Computed values

| Crystal | Method | Interface energy per unit area [J/m^2] |
|---|---|---|
| Rh2Si deposited on O-terminated diamond (110) | r2SCAN | -0.21 |